Calculated properties

When tetragonal In2GaP3 in I-4m2 is calculated with rVV10, the electron effective mass m* is 0.06 m_e.